Computed values

Calculations on sodium indium oxide (Na3InO3) [No. 2] with r2SCAN meta-GGA yield an ion-clamped dielectric constant of 3.07, a lowest zone-centre optical mode frequency of 78 cm^-1, a wavenumber of the highest vibrational mode at the Brillouin zone center with TO–LO splitting of 638 cm^-1, a lowest IR-active phonon frequency of 89 cm^-1 and a zero-frequency birefringence of 0.88.
With HSE06, on the structure from r2SCAN+U+rVV10, we obtain for magnesium vanadium tungsten oxide (Mg2VWO6) [No. 1] an ion-clamped dielectric constant of 5.20.
Calculations on barium strontium yttrium oxide (BaSrY4O8) [No. 26] with HSE06 hybrid DFT yield an ion-clamped dielectric constant of 3.74, a lowest zone-centre optical mode frequency of 59 cm^-1 and a wavenumber of the highest vibrational mode at the Brillouin zone center with TO–LO splitting of 637 cm^-1.
With r2SCAN meta-GGA, we obtain for strontium lutetium oxide (SrLu2O4) [No. 62] an ion-clamped dielectric constant of 3.93, a lowest zone-centre optical mode frequency of 57 cm^-1 and a wavenumber of the highest vibrational mode at the Brillouin zone center with TO–LO splitting of 618 cm^-1.
Calculations on lutetium molybdenum oxide (LuMoO4) [No. 2] with r2SCAN0 yield an ion-clamped dielectric constant of 4.65, a lowest zone-centre optical mode frequency of 115 cm^-1 and a wavenumber of the highest vibrational mode at the Brillouin zone center with TO–LO splitting of 901 cm^-1.
Calculations on silver sulfide (Ag2S) [No. 63] with r2SCAN meta-GGA yield an ion-clamped dielectric constant of 9.06.
Calculations on CdZn4Se5 [I-4m2] with HSEsol yield an ion-clamped dielectric constant of 6.19, a lowest zone-centre optical mode frequency of 44 cm^-1 and a wavenumber of the highest vibrational mode at the Brillouin zone center with TO–LO splitting of 249 cm^-1.
With HSE06, on the structure from r2SCAN+U, we obtain for Li4Al3Cr3Sb2O16 [Cm] an ion-clamped dielectric constant of 3.61.
Calculations on MgZn3Se4 [I-42m] with r2SCANh yield an ion-clamped dielectric constant of 5.49, a lowest zone-centre optical mode frequency of 75 cm^-1 and a wavenumber of the highest vibrational mode at the Brillouin zone center with TO–LO splitting of 318 cm^-1.
Calculations on silver tantalum telluride (Ag3TaTe4) [No. 215] with r2SCAN meta-GGA yield an ion-clamped dielectric constant of 6.73.
With r2SCAN meta-GGA, we obtain for Cu2SiSe3 [No. 144] an ion-clamped dielectric constant of 10.17.
Calculations on potassium gadolinium copper oxide (KGdCuO3) [No. 12] with HSE06, on the structure from r2SCAN+U yield an ion-clamped dielectric constant of 3.95.
With r2SCANh, we obtain for BaCdGa4O8 [Imm2] an ion-clamped dielectric constant of 3.42, a lowest zone-centre optical mode frequency of 80 cm^-1 and a wavenumber of the highest vibrational mode at the Brillouin zone center with TO–LO splitting of 810 cm^-1.
With HSE06 hybrid DFT, we obtain for CuCdGaS3 [Cm] an ion-clamped dielectric constant of 5.98, a lowest zone-centre optical mode frequency of 60 cm^-1 and a wavenumber of the highest vibrational mode at the Brillouin zone center with TO–LO splitting of 399 cm^-1.
With r2SCANh, we obtain for α-SrSiO3 [No. 15] an ion-clamped dielectric constant of 2.57, a lowest zone-centre optical mode frequency of 90 cm^-1 and a wavenumber of the highest vibrational mode at the Brillouin zone center with TO–LO splitting of 1162 cm^-1.
With PBE0, we obtain for ZrGeO4 [I41/a] an ion-clamped dielectric constant of 4.25, a lowest zone-centre optical mode frequency of 172 cm^-1 and a wavenumber of the highest vibrational mode at the Brillouin zone center with TO–LO splitting of 848 cm^-1.